Ga atom dissolved interstitially in amorphous Ta2N, relaxed from the largest voids, mean over sites by DFT (r2SCAN) (remark: not checked against measurements; a learned potential made the glass) → formation energy in the Ga-rich limit (bulk Ga reference) -0.19 eV
zinc blende GaN with Be on 16.7% of the cation sites and Hf on 16.7% of the cation sites, stress-free, one quasi-random Ga32Be8Hf8N48 cell by DFT (LDA) (remark: not checked against measurements; sensitive to the k-mesh or electronic state) → ΔE relative to wurtzite 18.6 meV per formula unit
a rearranged form of amorphous Si3N4 with NH2 and NH, after adsorbing 6.9 HF per nm², 1.16 nm² cell by r2SCAN+rVV10 (remark: a rebuilt layer, which a real surface needn't reach; from a provisional projection; one patch of a glass that a learned potential made; the starting surface has a lower form) → bond-averaged ICOHP before surface treatment for the retained back bonds to silicon of a raised surface nitrogen atom binding 2 added H -7.25 eV, average ICOHP of the intact N–Si back bonds after modification for a lifted surface N atom bonded to 2 added H -8.80 eV
surface reaction CFO_ads → CF_ads + O_ads on single-crystal Rh(100) by RPBE//rev-vdW-DF2 (remark: not checked against measurements) → energy of reaction with all species adsorbed separately 0.02 eV
reaction H2* → 2 H* on Co/Si-terminated CoSi(100) precovered with 8.5 Cl per nm², 1.17 nm² cell by harmonic transition-state theory on RPBE//rev-vdW-DF2 (remark: the surface itself rearranges; any barrier to entering the layer is left out) → log₁₀ of the reaction probability per gas-surface collision at 300 °C, without blocking by the layer -5.9
gas-phase abstraction Ir(EtCp)(CO)2 + Cl → Ir(cyclo[C(CHCH3)CHCHCHCH])(CO)2 + HCl by ωB97X-D3(BJ) → first product's Hirshfeld charge on iridium 0.05 e, Cl–H internuclear separation for the new bond in the second-listed product 1.28 Å, Mayer bond order of the new Cl-H bond in the second product 0.99, Hirshfeld atomic charge of Cl in the second reaction product -0.13 e
Al3O3N (amorphous), one N2 molecule, at one cell's bottleneck, in a ring of 5 Al, 1 N and 4 O atoms, centred 1.27 Å from the nearest atom of the undisturbed glass, closest contact N to Al 2.04 Å by r2SCAN+rVV10 (remark: a learned potential made the glass; bonds of the glass change; for the intact gas, which may also react with the glass; the gas is partly an ion, which semilocal DFT favours; one of the path's saddles is unconfirmed, so the barrier may be too low; a lower path may be missing) → hop length d over the migration barrier 2.0 Å, largest net atomic displacement in the glass network on barrier crossing 0.8 Å, single-hop migration barrier from the shallower site (coarser settings) 0.01 eV, migration energy E_m for that individual jump from its deeper side, computed with coarser settings 1.24 eV
anatase TiO2 (I41/amd) with H on 3.12% of the O sites (1.8×10²¹ cm⁻³), periodic array of neutral dopants, at the undoped r2SCAN lattice, no spin-orbit coupling by DFT (r2SCAN) (remark: the same calculation in HSE06 missed its lab check) → optical effective mass of electrons m*_opt 1.28 mₑ, ω_p (unscreened) 1.40 eV
Si substituting for Ti at the coincidence interface of C54 TiSi2(001) with N-terminated wurtzite AlN(000-1), one antisite atom per 0.79 nm², matched at 4:9 surface cells, rotated by 0.1°, AlN strained by 2.5% and 1.9%, with a the shortest axis and c the longest by RPBE (remark: the same calculation in r2SCAN missed its lab check; an idealized interface, with no sites tried inside the AlN; the fracture surfaces are metastable; may depend strongly on the coverage; the conductor would break within itself first; includes a transfer of charge that parted faces wouldn't have) → work-of-separation change per antisite atom, Rice–Wang, AlN fracture surface (embrittling if negative) -3.83 eV
vacuum-separated ZrO2 (010) slab containing 2 cation planes and constructed from the non-centrosymmetric orthorhombic structure (space group Pca2_1), polar axis c, with 2 × (O replaced by 2 F) on each face per 27 Å² cell by r2SCAN+rVV10 (remark: not checked against measurements; it may have no barrier to the lower form; only metastable) → CN_eff (cation layer 1 from the surface, two-face average) 6.2
CH3O on iridium(111) with a Me-amd precoverage of 2.5 per nm², 1.61 nm² cell, Me-amd: N,N'-dimethylacetamidinate by RPBE//rev-vdW-DF2 (remark: the same calculation in rev-vdW-DF2 missed its lab check on clean surfaces) → formation energy referenced to gas-phase CH4, H2O and H2 2.08 eV
4H-silicon carbide, Cl_{C}-P_{Si} pair, 4H polytype, charge +1, Cs symmetry, local vibrational mode: the highest of 3, mostly of atoms other than the defect's P, in a phonon gap by HSE06 at r2SCAN's lattice (remark: its lab check passed, but had no case like this) → harmonic vibrational wavenumber 684 cm⁻¹
freestanding (11-20)-oriented film of wurtzite ZnO (P63mc, 10 cation layers thick), with 1 × (O replaced by 2 Cl) on each face per 29 Å² cell by r2SCAN+rVV10 (remark: not checked against measurements) → polar displacement in the middle of the film as a fraction of the bulk value, along the bulk displacement direction 101 %, magnitude of the in-plane relative cation–anion displacement in the middle of the slab 0.632 Å, magnitude of the cation off-centring relative to the anions, perpendicular to the surface, at the centre of the film 0.000 Å
*CH3CCHC(CH2)O → *CH2C(O)CHC + *CH3 on the Al-terminated (10-11) facet of Ni2Al3 by RPBE//rev-vdW-DF2 (remark: not checked against measurements) → energy of reaction with all species adsorbed separately -0.93 eV
Al-on-Si substitutional center near the interface of SiO2 with the polar basal planes of 4H-SiC, 0.6 Å into the 4H-SiC from interface 1, the Si face, (0001), of 4H-SiC against SiO2, at a site bonded to 3 C + 1 O, Fermi level at the VBM of 4H-SiC, against fcc Al and Si by HISS (remark: one site in one model; a hybrid's energy for a metal is a doubtful reference; not checked against measurements) → defect formation energy in charge state 0 1.90 eV, defect formation energy in charge state -1 2.33 eV
amorphous In-Ga-Zn oxide (In:Ga:Zn = 10:1:1), O atom (bonded to 3 In and 1 Zn at 2.13 to 2.27 Å), defect-free, quenched sample 6 by LAK on r2SCAN geometries (remark: such values missed their lab check; a learned potential made the glass) → nuclear quadrupole coupling constant C_Q of ¹⁷O 2.53 MHz